Computed values

Compound, Space group, Theory, Remark, Mixing energy relative to Y3Au5 and Lu3Au5 in the P-62m structure [meV atom⁻¹]
YLu2Au5, Amm2, PET-OMAD-S (machine-learned potential), doubtful: the cell and its end members may not have kept one structure, 1.298